Computed values

r2SCAN meta-GGA gives N-site C in YAl$_{3}$N$_{4}$ [Cm] (ordered alloy structure, 2a position with a local environment of 2 Al and 2 Y, site–neighbour distances averaging 1.99 Å) (remark: this charge state isn't settled; may be far off, from a poor partition) a Q$_{Bader}$(C), q = +4 of 0.60 e, a Q$_{Bader}$(C), q = +3 of 0.44 e, a Q$_{Bader}$(C), q = +2 of -1.18 e, a Q$_{Bader}$(C), q = 0 of -2.06 e and a Q$_{Bader}$(C), q = -1 of -2.52 e.